A recoiling Se atom in WSe2 (2H polytype, bonded to 3 W, 168-atom cell at 0 K, at r2SCAN+rVV10's lattice, kicked about 3° off [11-20], 47° from pointing at a bonded neighbour, on a line that passes 0.2 Å from the Se atom 3.3 Å ahead, one trajectory after a recoil of 29.7 eV) was studied in r²SCAN molecular dynamics, where its t(E_pot,max) equals 156.0 fs, its PKA displacement at the potential energy maximum equals 2.62 Å, its shortest Se-Se interatomic distance in the supercell during the trajectory equals 1.67 Å, its Se–W distance of closest approach in the simulation cell equals 1.98 Å and its shortest W-W interatomic distance in the supercell during the trajectory equals 2.77 Å.